Relaxed structures from a DFT study of these cases:
- a Si dangling bond (backed by three N) with P in place of the Si near the interface of SiO2 on Si3N4 (model 2)
- a Si dangling bond (backed by three N) near the interface of SiO2 on Si3N4 (model 2)

They can include metastable forms and reference structures, such as a clean host or a free molecule. Learned potentials proposed many of the starting structures, and made any amorphous part.

A periodic cell (H16N81O72PSi93, charge -2), relaxed in r2SCAN:
263
Lattice="11.3 0 0 0 11.3 0 -0.2279 0.9257 25.4412" pbc="T T T"
O 9.846 2.191 0.014
Si 1.51 0.685 0.123
O 3.093 3.41 0.118
O 10.499 9.276 0.083
H 6.296 5.074 0.405
H 2.424 9.22 0.68
N 7.238 5.216 0.752
O 10.678 6.578 0.817
O 2.908 0.96 0.931
Si 8.714 1.355 0.863
N 2.094 5.846 0.874
H 7.678 9.035 0.987
N 0.318 0.179 1.211
H 2.581 6.678 1.196
N 6.997 8.33 1.222
N 7.326 2.392 1.312
Si 0.224 9.732 1.278
Si 3.084 2.487 1.472
N 9.583 4.263 1.525
N 1.825 9.12 1.491
Si 7.317 6.66 1.67
Si 7.88 3.983 1.788
H 5.666 0.471 1.875
N 1.56 3.028 2.202
Si 1.727 4.839 2.223
Si 10.186 5.768 2.169
N 9.243 0.966 2.448
Si 6.008 1.813 2.387
N 4.484 2.761 2.469
N 5.835 6.704 2.488
Si 5.88 8.394 2.54
Si 10.775 0.237 2.75
N 8.738 6.536 2.758
N 10.764 9.81 2.79
N 4.321 8.958 2.929
N 0.356 5.573 3.042
Si 2.676 9.328 3.007
H 5.357 6.075 3.104
H 10.122 9.168 3.224
N 7.505 4.28 3.487
H 2.095 0.237 3.569
N 2.752 4.909 3.58
N 2.814 10.874 3.812
N 6.799 1.768 3.945
Si 1.095 2.482 3.888
Si 3.796 3.547 3.932
Si 8.492 1.288 3.992
N 0.311 0.953 4.072
N 1.953 8.24 4.14
N 6.481 8.958 4.098
Si 8.183 5.687 4.191
H 0.997 8.553 4.309
Si 1.187 5.083 4.504
N 2.655 2.448 4.588
Si 4.82 8.821 4.605
Si 6.735 3.35 4.737
N 0.309 3.643 4.903
N 8.947 11.232 4.941
N 9.139 2.399 5.142
N 5.059 3.785 5.056
N 9.562 5.455 5.229
N 7.014 6.46 5.199
N 4.26 7.233 5.168
Si 7.325 8.159 5.341
Si 3.351 11.161 5.446
Si 2.594 7.414 5.483
N 8.999 8.253 5.574
Si 10.03 3.795 5.675
Si 0.412 0.293 5.781
N 1.776 5.904 5.811
N 4.264 9.811 5.844
Si 9.487 9.876 5.876
N 11.242 9.903 5.871
Si 5.539 6.735 6.138
N 4.274 1.135 6.206
Si 2.836 2.051 6.234
N 1.975 0.522 6.312
N 7.335 3.864 6.285
Si 9.15 1.014 6.375
Si 9.571 6.786 6.412
N 6.251 8.26 6.705
Si 4.847 3.893 6.817
N 10.779 1.217 6.876
N 2.082 8.034 7.04
N 3.173 3.494 7.15
N 11.037 7.208 7.144
Si 0.533 8.818 7.113
Si 5.331 9.616 7.224
N 5.436 5.505 7.299
Si 1.284 6.46 7.334
N 8.946 10.525 7.3
Si 7.188 5.229 7.398
N 10.15 3.842 7.48
N 6.135 11.094 7.479
Si 5.028 1.093 7.73
N 8.177 1.542 7.694
N 8.57 6.216 7.68
N 5.601 2.689 7.828
Si 7.273 2.918 7.757
Si 10.803 2.366 8.141
Si 7.704 11.24 8.11
H 10.934 10.379 8.518
N 1.117 2.631 8.63
Si 2.354 3.776 8.617
Si 9.241 4.871 8.639
N 0.189 9.533 8.589
N 1.851 5.476 8.671
N 4.613 9.38 8.717
N 7.65 4.208 8.782
H 4.197 8.462 8.928
H 8.925 9.436 9.036
N 4.284 0.797 9.305
H 7.622 11.045 9.527
N 10.359 1.878 9.841
Si 4.517 10.512 9.97
N 3.212 3.397 10.143
N 9.974 5.262 10.116
Si 2.303 6.382 10.059
N 3.8 7.243 10.057
Si 0.127 8.775 10.112
Si 0.713 2.151 10.246
P 8.406 8.845 10.2
H 4.687 6.821 10.301
N 1.475 7.819 10.385
Si 3.567 1.745 10.545
N 9.888 8.035 10.535
N 1.937 1.13 10.827
N 3.106 10.059 10.945
Si 2.988 8.38 11.112
N 0.701 3.547 11.222
Si 9.526 6.537 11.23
N 0.257 10.098 11.155
N 5.766 10.645 11.173
N 7.86 1.445 11.284
N 8.625 10.163 11.307
Si 9.504 1.906 11.408
H 7.24 2.207 11.538
Si 2.283 3.967 11.52
Si 10.664 4.505 11.538
N 2.323 5.613 11.594
Si 1.71 10.918 11.556
Si 7.334 11.179 11.747
O 8.019 6.337 11.852
Si 10.127 10.455 12.004
N 4.419 1.56 12.132
N 9.547 3.427 12.236
N 10.419 0.843 12.405
O 4.713 5.281 12.438
N 10.711 6.017 12.41
Si 5.154 11.325 12.622
N 3.366 7.837 12.688
Si 3.364 6.152 12.836
O 2.661 3.351 12.958
O 7.065 3.803 13.025
N 1.543 11.122 13.311
H 3.74 8.478 13.37
N 6.698 11.303 13.405
Si 3.891 2.485 13.511
Si 5.765 4.642 13.498
Si 7.744 6.622 13.51
O 4.099 10.497 13.512
Si 8.612 3.866 13.592
N 10.263 10.02 13.646
N 7.888 8.224 13.699
Si -0.1 11.448 13.803
Si 10.409 6.244 14.13
N 8.89 5.439 14.233
O 6.343 5.995 14.158
O 4.918 3.485 14.28
Si 2.887 11.223 14.318
O 2.937 5.755 14.355
Si 9.146 8.967 14.422
O 3.373 1.446 14.63
O 8.836 2.751 14.775
O 10.239 7.726 14.803
O 0.35 5.596 14.971
Si 7.02 10.977 15.08
O 0.006 0.798 15.261
O 8.375 10.122 15.429
Si 1.856 5.537 15.529
O 5.685 10.279 15.744
O 2.92 10.495 15.762
O 7.107 1.122 15.898
Si 8.281 2.192 16.187
O 1.986 4.051 16.174
Si 4.31 10.114 16.547
O 2.189 6.653 16.67
Si 10.945 0.853 16.831
O 9.415 1.339 17.003
O 4.086 8.57 16.952
O 7.819 3.505 17.072
O 3.058 1.986 17.335
O 0.49 2.098 17.413
Si 1.817 3.007 17.381
O 9.008 5.973 17.42
O 0.067 10.719 17.522
O 10.669 8.094 17.563
Si 2.964 7.658 17.667
Si 7.894 4.88 17.93
O 4.371 11.038 17.882
O 6.402 5.556 18.06
Si 10.113 6.763 18.311
O 1.808 8.671 18.32
Si 0.259 9.272 18.256
Si 3.788 1.109 18.458
O 0.104 5.854 18.731
O 3.923 6.751 18.668
O 1.802 3.824 18.78
O 4.97 2.049 19.045
Si 5.255 5.944 19.162
O 8.465 4.561 19.417
O 2.739 0.792 19.678
Si 0.848 4.758 19.677
O 9.429 7.275 19.705
O 4.702 4.567 19.827
O 10.885 9.458 19.754
O 8.776 2.111 20.095
Si 4.956 3.062 20.305
O 10.927 3.857 20.305
Si 9.32 3.643 20.419
O 6.012 6.756 20.361
Si 9.882 8.513 20.641
O 1.887 5.43 20.732
O 6.436 11.754 20.775
Si 7.482 1.685 20.977
O 6.43 2.945 20.988
Si 2.944 1.148 21.245
O 8.526 9.186 21.241
O 3.74 2.588 21.304
O 8.909 4.011 21.933
O 10.76 7.975 21.896
O 3.974 11.35 21.877
O 1.521 1.123 22.025
Si 2.655 6.043 22.044
Si 5.91 6.519 21.969
O 2.087 7.555 22.14
Si 5.566 11.33 22.119
O 4.28 6.276 22.184
O 8.166 1.322 22.409
O 6.099 9.861 22.397
O 6.628 5.204 22.542
Si 7.525 9.117 22.536
O 1.123 9.943 22.539
O 6.881 7.627 22.706
Si 0.818 8.373 22.677
Si 7.918 4.453 23.139
Si 0.791 11.418 23.097
O 2.146 5.064 23.225
O 10.48 11.559 23.341
O 5.878 0.956 23.436
O 8.386 9.838 23.735
Si 7.343 1.593 23.783
O 7.24 3.19 23.909
O 8.869 5.247 24.175
O 0.628 8.034 24.229
Si 9.356 10.984 24.426
O 1.025 2.86 24.531
O 1.508 11.643 24.541
Si 1.554 4.404 24.574
N 0.145 5.309 25.033
N 8.256 0.935 25.097
Si 9.852 4.722 25.389
Si 0.437 6.979 25.413

A periodic cell (H16N81O72PSi93, charge -1, net moment 1 μB), relaxed in r2SCAN:
263
Lattice="11.3 0 0 0 11.3 0 -0.2279 0.9257 25.4412" pbc="T T T"
Si 1.513 0.665 0.128
O 9.859 2.155 0.078
O 3.098 3.39 0.124
O 10.489 9.262 0.108
H 6.312 5.053 0.365
N 7.24 5.201 0.744
H 2.426 9.197 0.679
O 10.681 6.561 0.812
Si 8.707 1.309 0.882
N 2.099 5.831 0.863
H 7.645 9.029 0.933
O 2.906 0.938 0.951
N 0.323 0.164 1.228
H 2.604 6.657 1.17
N 6.986 8.32 1.211
N 7.336 2.368 1.338
Si 0.227 9.711 1.287
Si 3.086 2.471 1.474
N 9.586 4.246 1.544
N 1.83 9.108 1.494
Si 7.314 6.651 1.648
Si 7.881 3.973 1.783
H 5.669 0.45 1.902
N 1.565 3.015 2.212
Si 1.73 4.829 2.21
Si 10.19 5.76 2.163
Si 6.004 1.8 2.393
N 9.214 0.87 2.487
N 4.485 2.745 2.477
N 5.845 6.695 2.491
Si 5.878 8.384 2.533
N 8.736 6.533 2.74
Si 10.793 0.21 2.755
N 10.793 9.786 2.821
N 4.322 8.945 2.932
N 0.365 5.569 3.037
Si 2.678 9.317 3.006
H 5.356 6.058 3.091
H 10.13 9.146 3.229
H 2.198 0.282 3.5
N 7.488 4.285 3.479
N 2.761 4.902 3.573
N 2.814 10.86 3.826
Si 1.099 2.479 3.888
Si 3.792 3.536 3.932
Si 8.46 1.267 3.99
N 6.792 1.768 3.963
N 0.288 0.955 4.091
N 1.957 8.234 4.144
N 6.483 8.956 4.094
Si 8.175 5.695 4.166
H 0.985 8.508 4.276
Si 1.216 5.097 4.491
N 2.657 2.432 4.596
Si 4.824 8.815 4.605
Si 6.71 3.366 4.721
N 0.342 3.658 4.905
N 9.19 2.479 5.035
N 5.048 3.783 5.063
N 8.866 11.295 5.148
N 9.572 5.487 5.203
N 7.021 6.451 5.201
N 4.263 7.226 5.175
Si 7.324 8.152 5.332
Si 2.6 7.417 5.488
N 9.007 8.263 5.529
Si 3.349 11.152 5.457
Si 10.075 3.868 5.635
Si 0.415 0.288 5.781
N 1.774 5.913 5.815
N 4.266 9.802 5.851
Si 9.465 9.876 5.933
N 11.209 9.921 5.903
Si 5.544 6.725 6.141
N 4.272 1.123 6.217
Si 2.838 2.045 6.245
N 1.97 0.516 6.33
Si 9.215 1.295 6.269
N 7.355 3.835 6.264
Si 9.572 6.805 6.393
N 6.255 8.249 6.703
Si 4.852 3.881 6.826
N 10.768 1.195 6.906
N 2.084 8.042 7.042
Si 0.541 8.826 7.119
N 3.182 3.488 7.162
N 11.031 7.23 7.152
Si 5.333 9.599 7.233
N 5.459 5.484 7.297
Si 1.284 6.468 7.338
N 10.167 3.84 7.446
Si 7.207 5.202 7.374
N 8.812 10.112 7.489
N 6.137 11.083 7.495
N 8.198 1.483 7.6
Si 5.023 1.081 7.741
Si 7.291 2.882 7.732
N 8.576 6.207 7.659
N 5.623 2.669 7.824
Si 7.699 11.218 8.117
Si 10.826 2.386 8.156
H 9.027 9.393 8.177
N 1.13 2.635 8.636
Si 2.364 3.786 8.628
Si 9.259 4.874 8.623
N 0.178 9.541 8.591
H -0.072 10.519 8.588
N 1.842 5.482 8.674
N 4.615 9.374 8.726
N 7.689 4.168 8.752
H 4.178 8.465 8.939
N 4.276 0.798 9.307
H 7.707 11.216 9.544
N 10.355 1.902 9.837
Si 4.512 10.513 9.977
N 9.992 5.288 10.092
Si 2.273 6.388 10.073
N 3.766 7.255 10.057
Si 0.103 8.794 10.121
N 3.216 3.406 10.15
Si 0.713 2.166 10.26
H 4.648 6.826 10.309
P 8.307 8.864 10.324
N 1.435 7.819 10.405
N 9.831 8.081 10.49
Si 3.567 1.751 10.552
N 1.933 1.138 10.826
N 3.093 10.062 10.943
Si 2.961 8.385 11.123
N 0.7 3.567 11.22
Si 9.516 6.561 11.201
N 0.244 10.12 11.153
N 5.771 10.663 11.171
N 7.861 1.486 11.306
N 8.615 10.205 11.328
Si 9.507 1.941 11.419
Si 2.286 3.975 11.531
Si 10.67 4.539 11.534
H 7.247 2.255 11.561
N 2.311 5.62 11.605
Si 1.707 10.93 11.566
O 8.008 6.326 11.807
Si 7.321 11.231 11.773
Si 10.128 10.49 12.022
N 4.415 1.565 12.132
N 9.552 3.463 12.231
N 10.428 0.875 12.404
O 4.7 5.29 12.431
N 10.701 6.063 12.387
Si 5.14 11.328 12.626
N 3.349 7.845 12.694
Si 3.354 6.159 12.848
O 2.657 3.348 12.963
O 7.065 3.825 13.016
N 1.542 11.14 13.314
H 3.718 8.487 13.379
N 6.681 11.322 13.414
Si 3.895 2.494 13.518
Si 5.763 4.662 13.489
Si 7.746 6.639 13.471
O 4.086 10.493 13.505
Si 8.61 3.89 13.592
N 7.929 8.243 13.614
N 10.26 10.057 13.658
Si -0.094 11.479 13.817
O 6.343 6.029 14.124
Si 10.407 6.277 14.121
N 8.889 5.467 14.211
O 4.923 3.501 14.273
Si 2.886 11.229 14.326
O 2.939 5.754 14.363
Si 9.143 8.984 14.414
O 3.391 1.447 14.632
O 8.83 2.769 14.768
O 10.234 7.752 14.806
O 0.352 5.62 14.943
Si 7.003 10.988 15.092
O 0.022 0.828 15.27
O 8.346 10.108 15.421
Si 1.847 5.541 15.534
O 5.667 10.291 15.745
O 2.91 10.496 15.764
O 7.107 1.133 15.895
Si 8.282 2.204 16.186
O 1.956 4.05 16.17
Si 4.297 10.116 16.559
O 2.184 6.651 16.677
Si 10.948 0.859 16.843
O 9.415 1.342 16.991
O 4.079 8.569 16.953
O 7.819 3.511 17.072
O 3.054 1.995 17.339
O 0.486 2.099 17.439
Si 1.81 3.013 17.39
O 9.008 5.969 17.424
O 0.062 10.716 17.515
O 10.667 8.091 17.564
Si 2.961 7.655 17.677
Si 7.893 4.881 17.941
O 4.355 11.041 17.889
O 6.401 5.554 18.069
Si 10.109 6.763 18.317
O 1.804 8.671 18.324
Si 0.255 9.271 18.258
Si 3.777 1.115 18.467
O 0.099 5.858 18.746
O 3.923 6.749 18.674
O 1.804 3.837 18.782
O 4.965 2.045 19.056
Si 5.253 5.939 19.172
O 8.464 4.554 19.425
O 2.728 0.799 19.685
Si 0.844 4.759 19.686
O 9.415 7.279 19.704
O 4.701 4.562 19.838
O 10.878 9.46 19.753
O 8.775 2.102 20.105
Si 4.955 3.057 20.317
O 10.927 3.851 20.311
Si 9.32 3.634 20.426
O 6.013 6.744 20.375
Si 9.879 8.512 20.641
O 1.886 5.422 20.745
O 6.436 11.743 20.784
Si 7.481 1.674 20.986
O 6.429 2.935 21.003
Si 2.942 1.144 21.254
O 3.739 2.583 21.318
O 8.528 9.184 21.255
O 8.909 3.998 21.943
O 10.766 7.963 21.885
O 3.971 11.341 21.88
O 1.521 1.116 22.043
Si 5.913 6.504 21.982
Si 2.66 6.033 22.05
O 2.098 7.547 22.148
Si 5.562 11.318 22.123
O 4.285 6.257 22.201
O 8.165 1.308 22.421
O 6.097 9.85 22.407
Si 7.522 9.104 22.543
O 1.123 9.931 22.545
O 6.632 5.193 22.568
O 6.883 7.614 22.719
Si 0.821 8.36 22.669
Si 0.791 11.403 23.103
Si 7.921 4.431 23.15
O 2.144 5.056 23.235
O 5.873 0.941 23.447
O 10.479 11.541 23.361
Si 7.337 1.575 23.791
O 8.383 9.818 23.752
O 7.247 3.172 23.933
O 8.88 5.203 24.2
O 0.619 8.013 24.221
Si 9.352 10.962 24.435
O 1.029 2.841 24.544
Si 1.56 4.387 24.576
O 1.503 11.62 24.556
N 0.15 5.282 25.055
N 8.249 12.211 25.112
Si 9.861 4.687 25.412
Si 0.438 6.96 25.403

A periodic cell (H16N81O72PSi93, charge +1, net moment 1 μB), relaxed in HSE06:
263
Lattice="11.3 0 0 0 11.3 0 -0.2279 0.9257 25.4412" pbc="T T T"
Si 1.524 0.661 0.143
O 9.865 2.136 0.103
O 3.113 3.392 0.134
O 10.49 9.267 0.119
H 6.313 5.017 0.364
H 2.435 9.168 0.682
N 7.234 5.169 0.756
O 10.678 6.544 0.831
Si 8.715 1.285 0.894
N 2.092 5.816 0.867
H 7.61 8.989 0.912
O 2.919 0.93 0.972
N 0.339 0.157 1.247
H 2.626 6.627 1.156
N 6.976 8.277 1.232
Si 0.238 9.707 1.288
N 7.346 2.34 1.354
Si 3.101 2.468 1.469
N 1.839 9.097 1.497
N 9.585 4.223 1.558
Si 7.313 6.614 1.658
Si 7.885 3.947 1.788
H 5.665 0.43 1.906
N 1.582 2.991 2.22
Si 1.728 4.803 2.204
Si 10.189 5.733 2.169
Si 6.015 1.777 2.392
N 9.219 0.834 2.503
N 4.495 2.724 2.483
N 5.87 6.652 2.541
Si 5.875 8.337 2.546
Si 10.807 0.187 2.765
N 8.733 6.5 2.75
N 10.81 9.766 2.829
N 4.318 8.901 2.93
N 0.367 5.534 3.042
Si 2.679 9.309 3.002
H 5.339 5.999 3.08
H 2.754 0.366 3.249
H 10.112 9.136 3.187
N 7.488 4.25 3.487
N 2.76 4.875 3.577
N 2.82 10.848 3.828
Si 1.113 2.44 3.883
Si 3.796 3.511 3.925
Si 8.46 1.229 3.995
N 6.795 1.731 3.969
N 0.272 0.939 4.112
N 6.463 8.916 4.117
Si 8.162 5.664 4.162
N 1.957 8.287 4.188
H 0.991 8.582 4.314
Si 1.221 5.067 4.482
N 2.671 2.393 4.591
Si 4.802 8.794 4.605
Si 6.711 3.325 4.712
N 0.357 3.624 4.908
N 9.183 2.44 5.054
N 5.053 3.75 5.063
N 9.566 5.45 5.197
N 4.245 7.211 5.199
N 8.845 11.265 5.188
N 7.026 6.404 5.251
Si 7.309 8.116 5.345
Si 2.584 7.42 5.498
N 8.992 8.234 5.53
Si 3.339 11.134 5.457
Si 10.082 3.831 5.602
Si 0.419 0.268 5.767
N 1.753 5.915 5.803
N 4.248 9.778 5.868
Si 9.451 9.842 5.944
N 11.193 9.902 5.928
N 4.274 1.1 6.216
Si 2.843 2.026 6.238
Si 5.526 6.701 6.153
N 1.969 0.501 6.346
Si 9.209 1.264 6.289
N 7.35 3.788 6.266
Si 9.563 6.774 6.365
N 6.247 8.217 6.724
Si 4.87 3.852 6.814
N 10.765 1.148 6.926
N 2.054 8.028 7.067
Si 0.509 8.798 7.126
N 3.194 3.47 7.157
N 11.006 7.208 7.157
Si 5.321 9.57 7.227
Si 7.21 5.18 7.328
N 5.461 5.452 7.304
Si 1.258 6.456 7.318
N 10.173 3.803 7.418
N 8.789 10.027 7.521
N 6.131 11.05 7.528
N 8.585 6.174 7.649
Si 5.032 1.063 7.723
N 8.206 1.436 7.651
Si 7.299 2.849 7.734
N 5.63 2.644 7.835
Si 10.84 2.366 8.123
Si 7.7 11.162 8.13
H 9.018 9.289 8.171
Si 9.269 4.829 8.549
H 11.068 10.475 8.532
N 1.132 2.651 8.63
Si 2.37 3.799 8.6
N 0.102 9.524 8.603
N 7.708 4.145 8.743
N 1.815 5.48 8.669
N 4.612 9.349 8.736
H 4.12 8.471 8.928
N 4.275 0.793 9.297
H 7.73 10.989 9.561
N 10.379 1.901 9.832
Si 4.5 10.512 9.946
N 10.084 5.261 10.007
N 3.221 3.425 10.133
Si 2.199 6.4 10.06
N 3.679 7.274 10.074
Si 0.067 8.867 10.145
Si 0.739 2.17 10.231
H 4.562 6.835 10.291
N 1.345 7.832 10.425
Si 3.581 1.77 10.516
N 9.733 8.146 10.67
N 1.958 1.156 10.802
N 3.087 10.069 10.943
Si 9.605 6.486 11.059
Si 2.889 8.399 11.126
N 7.88 1.533 11.247
N 0.246 10.191 11.167
N 5.771 10.672 11.154
H 7.253 2.326 11.318
N 0.717 3.52 11.258
Si 9.526 1.998 11.367
Si 2.303 3.974 11.512
Si 10.713 4.513 11.498
P 8.386 8.702 11.471
N 8.632 10.304 11.486
N 2.233 5.622 11.593
O 8.018 6.357 11.585
Si 1.742 10.977 11.565
Si 7.274 11.339 11.746
N 4.434 1.592 12.098
Si 10.2 10.663 12.052
N 9.52 3.514 12.172
N 10.697 6.052 12.332
N 10.451 1 12.439
O 4.63 5.398 12.416
Si 5.098 11.343 12.59
N 3.209 7.873 12.713
Si 3.24 6.192 12.848
O 2.705 3.379 12.947
O 7.047 3.992 12.912
N 8.237 8.268 13.076
Si 7.805 6.565 13.244
N 1.575 11.241 13.304
Si 5.729 4.786 13.417
H 3.55 8.514 13.41
N 6.637 11.365 13.381
Si 3.953 2.538 13.488
Si 8.571 3.902 13.526
O 4.068 10.5 13.48
N 10.336 10.171 13.685
Si -0.018 11.619 13.843
O 6.369 6.229 13.92
N 8.871 5.51 14.1
Si 10.412 6.281 14.057
O 4.973 3.588 14.216
Si 9.227 9.089 14.316
Si 2.921 11.288 14.327
O 2.881 5.751 14.362
O 3.499 1.483 14.612
O 8.745 2.817 14.714
O 10.077 7.756 14.721
O 0.323 5.706 14.933
Si 6.919 11.006 15.048
O 8.164 9.918 15.236
O 0.09 0.93 15.295
Si 1.815 5.558 15.564
O 5.611 10.319 15.715
O 2.891 10.549 15.747
O 7.152 1.101 15.861
Si 8.276 2.229 16.168
O 1.854 4.064 16.178
Si 4.253 10.148 16.572
O 2.18 6.667 16.677
Si 10.968 0.887 16.871
O 9.423 1.351 16.913
O 4.041 8.6 16.931
O 7.822 3.528 17.043
O 3.023 2.034 17.348
Si 1.779 3.046 17.434
O 9.004 5.974 17.412
O 0.463 2.116 17.516
O 10.659 8.09 17.536
O 0.039 10.713 17.472
Si 2.954 7.671 17.69
O 4.334 11.085 17.873
Si 7.893 4.888 17.955
O 6.403 5.556 18.071
Si 0.236 9.273 18.25
Si 10.094 6.776 18.326
O 1.788 8.684 18.308
Si 3.757 1.154 18.48
O 3.941 6.772 18.651
O 1.788 3.891 18.796
O 0.08 5.881 18.767
O 4.957 2.07 19.044
Si 5.253 5.943 19.184
O 8.487 4.549 19.412
O 2.72 0.817 19.691
Si 0.828 4.793 19.725
O 9.389 7.314 19.684
O 10.852 9.479 19.723
O 4.687 4.566 19.819
O 8.772 2.113 20.114
Si 4.951 3.067 20.32
O 10.922 3.87 20.332
Si 9.319 3.638 20.446
O 6.007 6.736 20.387
Si 9.871 8.528 20.639
O 1.873 5.452 20.77
O 6.431 11.766 20.789
Si 7.476 1.691 21
O 6.427 2.954 20.99
Si 2.944 1.147 21.267
O 3.739 2.586 21.313
O 8.534 9.193 21.267
O 10.791 7.967 21.844
O 8.888 4.013 21.946
O 3.978 11.348 21.875
Si 5.909 6.509 22
O 1.527 1.107 22.055
Si 2.66 6.044 22.081
Si 5.566 11.328 22.131
O 4.284 6.257 22.21
O 2.109 7.557 22.182
O 8.161 1.325 22.429
O 6.108 9.864 22.407
O 6.631 5.207 22.596
Si 7.523 9.113 22.552
O 1.113 9.928 22.571
O 6.876 7.628 22.717
Si 0.817 8.357 22.679
Si 0.791 11.403 23.12
Si 7.914 4.434 23.17
O 2.142 5.058 23.253
O 10.482 11.546 23.375
O 5.874 0.948 23.453
Si 7.336 1.579 23.802
O 8.386 9.82 23.759
O 7.245 3.174 23.95
O 8.892 5.185 24.215
O 0.577 7.981 24.216
Si 9.355 10.962 24.442
O 1.049 2.839 24.567
Si 1.567 4.385 24.593
O 1.505 11.619 24.571
N 0.153 5.262 25.086
N 8.247 12.204 25.119
Si 9.864 4.664 25.427
Si 0.427 6.945 25.413
